Calculated properties

MgSbSe$_{3}$ (space group R-3, no. 148) was studied in rev-vdW-DF2, where its E$_{f}$ equals -0.48 eV/atom.

Mg$_{2}$RhAu (space group Fm-3m, no. 225) was studied in GGA-PBEsol, where its E$_{f}$ equals -0.51 eV/atom.

Pt2In3 (space group P-3m1) was studied in DFT-LDA (remark: doubtful: it includes the strain energy of another functional's geometry), where its E$_{f}$ equals -0.46 eV/atom.

Within PET-OMat-S (machine-learned potential), Rh$_{5}$Ni$_{4}$ (space group I4/mmm, no. 139) is found to have an E$_{f}$ of 0.05 eV/atom.

Within SevenNet-0 (machine-learned potential), NbMnFeAl (space group F-43m, no. 216) is found to have an E$_{f}$ of -0.36 eV/atom.

Sb2H8IBr (space group P4mm) was studied in vdW-DF-C09, where its E$_{f}$ equals -0.06 eV/atom.

Within PET-MAD-S 1.6 (machine-learned potential), Ga$_{2}$NP (space group Cm, no. 8) is found to have an E$_{f}$ of -0.34 eV/atom.

Pd$_{5}$PtB$_{4}$ (space group C2, no. 5) was studied in PET-OMAD-S (machine-learned potential), where its E$_{f}$ equals -0.21 eV/atom.

Within r²SCAN, CaLaPtSi (space group Pm, no. 6) is found to have an E$_{f}$ of -0.93 eV/atom.

YInSe2 (space group R3m) was studied in HSE, where its E$_{f}$ equals -1.46 eV/atom.

P$_{2}$WO$_{8}$ (space group P-3m1, no. 164) was studied in rVV10, where its E$_{f}$ equals -2.14 eV/atom.

Cr$_{2}$Co$_{2}$NiPt$_{3}$ (space group Fmmm, no. 69) was studied in r²SCAN (remark: doubtful: the cell isn't fully relaxed), where its E$_{f}$ equals -0.11 eV/atom.

Within MACE-MPA-0 (machine-learned potential), CsRbPuO$_{2}$Br$_{4}$ (space group Cm, no. 8) is found to have an E$_{f}$ of -2.07 eV/atom.

Within WC, Y$_{2}$Ag (space group P-62m, no. 189) (remark: doubtful: it includes the strain energy of another functional's geometry) is found to have an E$_{f}$ of -0.19 eV/atom.

Within r2SCAN+D3(BJ), Zr$_{3}$O$_{2}$ (space group R-3c, no. 167) is found to have an E$_{f}$ of -2.34 eV/atom.

Within r²SCAN, Ag$_{3}$Ga$_{2}$AlSe$_{6}$ (space group I-4, no. 82) is found to have an E$_{f}$ of -0.61 eV/atom.